Simulation summary

[r²SCAN molecular dynamics] F-passivated 2×1 Si(100) surface with each dimer atom capped by a single F, one impact of a neutral 25 eV F atom, along the normal, straight-in line passing 1.31 Å from Si (z = −2.5 Å) and 0.63 Å from Si (z = −3.9 Å), z from the top, slab at 0 K, depth convention positive below the host's highest atom (remark: one trajectory, not a mean): potential energy change at 23.9 fs = -2.34 eV, potential energy change at 27.7 fs = -2.06 eV, potential energy change at 41.4 fs = 11.68 eV, potential energy change at 58.6 fs = 2.60 eV, potential energy change at 213.6 fs = 12.40 eV, potential energy change at 344.8 fs = 10.60 eV